Q: What does r2SCAN+rVV10 give for YAuTe2 (space group Imm2, #44)?
A: The energy of formation is -1.0 eV per atom.

Q: What does r2SCAN give for Sc3Ir2 (space group P-3m1, #164)?
A: The resistivity times mean free path along worst axis is 20.1 ×10⁻¹⁶ Ω m².

Task: estimate the r2SCAN result for Sr9In3N2 (space group P-3m1).
Answer: mean Bader charge (Sr) 1.24 e, mean Bader charge (In) -2.22 e and mean Bader charge (N) -2.02 e

Q: What does r2SCAN give for Ta4BP (space group P4/mcc, #124)?
A: The absorption of a small sphere in water (400 to 700 nm) is 12 μm²/μm³ and the absorption of a small sphere in water (700 to 1350 nm) is 4.0 μm²/μm³.

Task: estimate the r2SCAN result for Y2TaIr4Ga3 (space group P-4m2, #115).
Answer: wavelength (dip in reflectance) 390 nm and reflectance (dip in reflectance) 42 %

Q: What does r2SCAN+rVV10 give for KNaMoS4 (space group P2_1/m, #11)?
A: The nearest neighbours (Mo–S) is 2.17 Å, the nearest neighbours (Na–S) is 2.91 Å and the nearest neighbours (K–S) is 3.17 Å.

Task: estimate the r2SCAN+rVV10 result for Sr8Bi4OF2 (space group I4/mmm, #139).
Answer: nearest neighbours (Sr–O) 2.48 Å, nearest neighbours (Sr–F) 2.49 Å, nearest neighbours (Sr–Bi) 3.36 Å and nearest neighbours (Bi–F) 3.38 Å

Task: estimate the r2SCAN result for CrAgAu6 (space group P4/mmm, #123).
Answer: mean interband ε2 from 800 to 2500 nm 53

Q: What does r2SCAN give for Na2ZnAlF7 (space group Imma)?
A: The elastic constant (C44) is 45.2 GPa, the elastic constant (C55) is 29.2 GPa and the elastic constant (C66) is 42.0 GPa.

Task: estimate the r2SCAN result for Ho2Cu2O2SeS (space group P4mm, #99).
Answer: hole mass (in the ab plane) 0.70 m_e and hole mass (along c) 3.2 m_e

Task: estimate the r2SCAN+U result for KZnCrF6 (space group P-31c).
Answer: net moment 0.3 μB per atom

Q: What does HSE06 give for SrCoIrGe2 (space group I-4m2, #119)?
A: The sizes of the largest moments within atomic spheres (Co) is 1.60 μB.

Task: estimate the r2SCAN+rVV10 result for GeSb3Se6 (space group R3).
Answer: resistivity times mean free path along worst axis 94.6 ×10⁻¹⁶ Ω m²

Task: estimate the r2SCAN result for Sr3Cu4Sn4 (space group I-43m, #217).
Answer: field gradient Vzz (Sr) -7.10 ×10²¹ V/m², field gradient's asymmetry (Sr) 0.00, quadrupole coupling size (Sr) 52.3 MHz, highest NQR line (Sr) 8.72 MHz, field gradient Vzz (Cu) -0.09 ×10²¹ V/m² and field gradient's asymmetry (Cu) 0.00

Task: estimate the r2SCAN+rVV10 result for ordered Sn0.2Ge0.8Te (space group Immm, #71).
Answer: absorption of a small sphere in water (400 to 700 nm) 5.9 μm²/μm³ and absorption of a small sphere in water (700 to 1350 nm) 1.1 μm²/μm³

Task: estimate the r2SCAN+rVV10 result for CuAsS2 (space group Pnma).
Answer: electrons per atom (filled shells, Cu 3d) 9.7, band centre from the valence band top (filled shells, Cu 3d) -2.30 eV, electrons per atom (filled shells, As 4s) 1.8, band centre from the valence band top (filled shells, As 4s) -10.96 eV, electrons per atom (filled shells, As 4p) 2.7 and electrons per atom (filled shells, S 3p) 4.6

Task: estimate the r2SCAN result for La3InSi (space group Fmm2).
Answer: electrons per atom (filled shells, In 5p) 2.2, band centre from the Fermi level (filled shells, In 5p) -1.30 eV, electrons per atom (filled shells, Si 3p) 3.0 and band centre from the Fermi level (filled shells, Si 3p) -1.69 eV

Q: What does r2SCAN give for MgNi7P2 (space group I4/mmm, #139)?
A: The mean Bader basin volume (Mg) is 4.9 Å³, the mean Bader basin volume (Ni) is 12.3 Å³ and the mean Bader basin volume (P) is 12.8 Å³.

Task: estimate the r2SCAN result for TmCo3B2 (space group P6/mmm, #191).
Answer: interband ε2 (3 eV) 13 and interband ε2 (5 eV) 7.5

Task: estimate the r2SCAN result for Sr2SmCu2GaO7 (space group Ima2, #46).
Answer: bulk modulus 127 GPa

Q: What does r2SCAN give for La5MgRe3O16 (space group P-1, #2)?
A: The theoretical least direct gap is 0.50 eV and the theoretical band gap with spin-orbit coupling is 0.49 eV.

Task: estimate the r2SCAN+U+rVV10 result for Al2TiCl8 (space group P21/c).
Answer: field gradient Vzz (Al) -1.69 ×10²¹ V/m², field gradient's asymmetry (Al) 0.42, quadrupole coupling size (Al) 6.00 MHz, highest NQR line (Al) 1.74 MHz, field gradient Vzz (Ti) -5.74 ×10²¹ V/m² and field gradient's asymmetry (Ti) 0.45

Q: What does r2SCAN give for La2Am (space group R-3m, #166)?
A: The resistivity times mean free path along worst axis is 23.8 ×10⁻¹⁶ Ω m² and the spin polarisation of current is -26 %.

Task: estimate the r2SCAN+U shifted to the HSE06 gap result for erbium nickelate (space group P2_1/c, #14).
Answer: refractive index at long wavelengths 3.24, electronic permittivity 10.5, refractive index at 589 nm 2.36, birefringence at long wavelengths 0.171, birefringence at 589 nm 0.192 and onset of direct absorption at 1 per μm 1.35 eV

Q: What does r2SCAN give for ordered Mg0.5Zn0.5Au7 (space group P4/mmm, #123)?
A: The electrons per atom (filled shells, Au 5d) is 9.8, the band centre from the Fermi level (filled shells, Au 5d) is -4.52 eV, the electrons per atom (filled shells, Zn 3d) is 10 and the band centre from the Fermi level (filled shells, Zn 3d) is -7.81 eV.

Task: estimate the r2SCAN result for SrMg3Sn2 (space group C2/m, #12).
Answer: plasma frequency 2.52 eV, rms Fermi velocity 4.97 ×10⁵ m/s, resistivity times mean free path 41.4 ×10⁻¹⁶ Ω m², lowest plasma frequency 1.06 eV, highest plasma frequency 3.18 eV and resistivity times mean free path along best axis 27.3 ×10⁻¹⁶ Ω m²

Task: estimate the r2SCAN+rVV10 result for CuPtCl4 (space group C2/c, #15).
Answer: sizes of spin moments (with spin-orbit coupling, Cu) 0.53 μB

Task: estimate the r2SCAN result for YPdAs (space group P6_3mc, #186).
Answer: nearest neighbours (Pd–As) 2.51 Å and nearest neighbours (Y–As) 3.00 Å

Q: What does r2SCAN give for BiZrIrO6 (space group P-31c, #163)?
A: The theoretical band gap is 0.0 eV.

Q: What does r2SCAN+rVV10 shifted to the HSE06 gap give for Ba2SiSe4 (space group Pnma, #62)?
A: The refractive index at long wavelengths is 2.36, the electronic permittivity is 5.59, the refractive index at 589 nm is 2.49, the birefringence at long wavelengths is 0.057, the birefringence at 589 nm is 0.078 and the Abbe number is 14.

Q: What does r2SCAN give for LaY12Co6 (space group Im-3, #204)?
A: The density is 5.32 g/cm³.

Task: estimate the r2SCAN result for Na4YPu3S8 (space group R-3m, #166).
Answer: nearest neighbours (Y–S) 2.76 Å, nearest neighbours (Pu–S) 2.80 Å and nearest neighbours (Na–S) 2.93 Å